{"compound": "a free-standing (001) film of 6 cation layers cut from polar orthorhombic (Pca21) ZrO2", "system": "polar axis c, with 2 HCl taken up on each face per 27 Å² cell, faces named by its polarization as cut", "method": "r2SCAN+rVV10", "remark": "not checked against measurements; the film left that phase as it relaxed, and what it became depends on the search", "mean bond length in cation layer 1 (counted from the polarization's positive face) [Å]": 2.230, "mean bond length in cation layer 2 (counted from the polarization's positive face) [Å]": 2.149, "mean bond length in cation layer 3 (counted from the polarization's positive face) [Å]": 2.149, "mean bond length in cation layer 4 (counted from the polarization's positive face) [Å]": 2.149, "mean bond length in cation layer 5 (counted from the polarization's positive face) [Å]": 2.149, "mean bond length in cation layer 6 (counted from the polarization's positive face) [Å]": 2.230}
{"compound": "freestanding (100)-oriented tetragonal HfO2 (P42/nmc) thin film with a thickness of 8 cation layers", "system": "indices w.r.t. 3.6×3.6×5.2 Å cell, O swapped for 2 F on both sides, 2× per side per 37 Å²", "method": "r2SCAN+rVV10", "remark": "not checked against measurements; it may have no barrier to the lower form; only metastable", "mean bond length in cation layer 1 (counted from the surface, mean of both faces) [Å]": 2.049, "mean bond length in cation layer 2 (counted from the surface, mean of both faces) [Å]": 2.139, "mean bond length in cation layer 3 (counted from the surface, mean of both faces) [Å]": 2.152, "mean bond length in cation layer 4 (counted from the surface, mean of both faces) [Å]": 2.145}
{"compound": "free-standing Hf0.5Zr0.5O2 slab (parent phase: polar orthorhombic Pca21, orientation: (110), cation layers: 8)", "system": "polar axis c, Hf and Zr in alternate planes, in-plane lattice relaxed, with areas as cut, bare", "method": "r2SCAN+rVV10", "remark": "not checked against measurements", "mean bond length in cation layer 1 (counted from the surface, mean of both faces) [Å]": 2.070, "mean bond length in cation layer 2 (counted from the surface, mean of both faces) [Å]": 2.134, "mean bond length in cation layer 3 (counted from the surface, mean of both faces) [Å]": 2.137, "mean bond length in cation layer 4 (counted from the surface, mean of both faces) [Å]": 2.141}